Calculated properties

We ran DFT (r2SCAN) on Hf3ScSb2 [P-4m2] and found that its calculated Eg is 0.00 eV.

We ran DFT (PBEsol) on Pb2Si7C [R3m] (fixed Sn2Si7C cell) and found that its average DOS within approximately ±0.2 eV of the Fermi level is 0.137 states/eV per atom.